DFT results

Task: estimate the scalar-relativistic ωB97M-V result for the Se–Br pair (neutral atoms, isolated) (lowest state found, head-on (180° c.m. scattering), c.m. energies) (remark: not checked against measurements).
Answer: distance of closest approach (at 1 eV) 1.815 Å, distance of closest approach (at 3 eV) 1.734 Å, distance of closest approach (at 10 eV) 1.575 Å, distance of closest approach (at 30 eV) 1.365 Å, distance of closest approach (at 100 eV) 1.089 Å and distance of closest approach (at 300 eV) 0.834 Å

Task: estimate the rev-vdW-DF2//r2SCAN+rVV10 result for the etch step *ZrF5 + *O + HF(g) + HF(g) → *ZrF5-F + *O-H + HF(g) (HF splitting its H-F bond over ZrF5 and O, with a second HF as the proton's relay) on fluorinated monoclinic ZrO2(-111), with 18.0 F per nm² (periodic slab with a lateral area of 1.33 nm²) (remark: not checked against measurements; the surface is metastable, as it has a lower form).
Answer: co-adsorption energy of both molecules before reaction (negative if bound) -1.25 eV

Q: What does r²SCAN give for one impact of a neutral 5 eV H atom on Si(100)-(2×1) surface with all dimers doubly occupied by Br (one per dimer atom) (incident along the normal, aimed at a point 0.1 Å from the highest Si atom, on a line that passes 0.77 Å from Br 2.1 Å above the top and 0.10 Å from Si at the top, slab at 0 K, at the moment of the greatest force on the projectile) (remark: not checked against measurements; one trajectory, not a mean)?
A: The potential energy (relative to the slab at rest and the projectile far away) is 4.04 eV.

Task: estimate the TASK on r2SCAN geometries result for R3m-structured InGaZnO₄ with 7.7×10²⁰ F atoms per cubic centimeter in place of 1.56% of its O atoms (crystal with Ga and Zn in separate layers, periodic array of neutral dopants, site beside 1 Ga and 3 Zn, at the undoped r2SCAN lattice, site symmetry 3m, no spin-orbit coupling) (remark: the same calculation in HSE06 missed its lab check; another form is close in energy, and other methods may prefer it).
Answer: optical effective mass along c (undoped host with as many electrons in rigid bands) 0.414 m_e and optical effective mass perpendicular to c (undoped host with as many electrons in rigid bands) 0.396 m_e

Q: What does PBEsol + Landauer transport give for N at the (20-21)[1-210] symmetric tilt grain boundary in hcp Ru (interstitial, 4.18 solute atoms per nm²) (remark: the same calculation in r2SCAN missed its lab check on pure metals' clean boundaries; may not be converged)?
A: The specific resistance added to the clean boundary's is 0.061 fΩ m², the specific resistance is 0.533 fΩ m², the mean electron reflection probability is 44.3 % and the Landauer conductance per area is 0.8312 ×10¹⁵ S/m².

Task: estimate the transition-state theory on optB88-vdW//r2SCAN+rVV10 result for H2 adsorbed on methylated amorphous SiO2 (a model of SiOCH), with 2.8 Si-CH3 and 1.4 OH per nm², carrying the product of O-H* + Ru(EtCp)2 → O-Ru(EtCp)* + EtCpH (lateral cell area: 1.45 nm²) (remark: not checked against measurements; one patch of a glass that a learned potential made; the precursor's own reaction is doubtful; the slab may have a lower form).
Answer: Arrhenius activation energy of molecular desorption (250 °C) 0.31 eV, log10 of the rate constant of molecular desorption in s⁻¹ (150 °C) 11.5, log10 of the rate constant of molecular desorption in s⁻¹ (250 °C) 12.2, log10 of the rate constant of molecular desorption in s⁻¹ (350 °C) 12.7 and log10 of the rate constant of molecular desorption in s⁻¹ (450 °C) 13.1

Task: estimate the transition-state theory on rev-vdW-DF2//r2SCAN+rVV10 result for the reaction SnH4(g) + H* → SnH3* + H2(g) (exchange with a surface group; the two bonds swap partners) at a surface Ge atom on hydrogen-covered germanium (110) surface (1.36 nm² slab cell) (remark: not checked against measurements).
Answer: log10 of the rate of crossing the barrier in s⁻¹ (from the gas at 1 Torr, per free site, 300 °C) -8.8, log10 of the rate of crossing the barrier in s⁻¹ (from the gas at 1 Torr, per free site, 400 °C) -7.0 and log10 of the rate of crossing the barrier in s⁻¹ (from the gas at 1 Torr, per free site, 500 °C) -5.6

Task: estimate the LAK on r2SCAN geometries result for an O atom (bonded to 2 In and 1 Ga at 1.95 to 2.16 Å) in amorphous InGaZnO4 of low density (5.24 g/cm³) (defect-free, quenched sample 7) (remark: such values missed their lab check; a learned potential made the glass).
Answer: quadrupole coupling C_Q of ¹⁷O 4.61 MHz

Q: What does rev-vdW-DF2 give for the CN adsorbate layer on the Si termination of TiSi(210) (axis convention b < c < a) (simulation cell of 0.97 nm² in the surface plane) (remark: not checked against measurements; lies above a mixture of thinner and denser layers in rev-vdW-DF2)?
A: The mean formation energy per adsorbate (10.3 per nm², against CH4(g), NH3(g) and H2(g)) is 2.85 eV.

Q: What does RPBE//rev-vdW-DF2 give for the (103) face of ZrAl₃ in I4/mmm, #139 (outer planes as cut: Al/Al/Al/Al at depths of 0.0/0.4/0.8/1.2 Å, number 1 by rising energy of 2 such terminations, which differ deeper down, axes: 4.0 × 4.0 × 17.3 Å) (remark: not checked against measurements)?
A: The work function is 4.23 eV.
Experimentally, ZrAl3 (phase not stated) has a work function of 3.31 eV (1400 K, approximate).

Task: estimate the B2GP-PLYP-D3(BJ)//ωB97X-D3(BJ) result for the gas-phase dissociative ionization e⁻ + GaMe2F → GaMe2 + F⁺ + 2 e⁻ (remark: not checked against measurements).
Answer: thermochemical threshold energy at 0 K 23.20 eV

Q: What does RPBE on rescaled r2SCAN geometries give for a free-standing 0.68 nm thick (110) film of Ir in Fm-3m (5 atomic layers, with 9.5 O atoms/nm² adsorbed in an ordered layer on the top face)?
A: The density of states at the Fermi level (per atom of the conductor) is 1.10 states/(eV atom).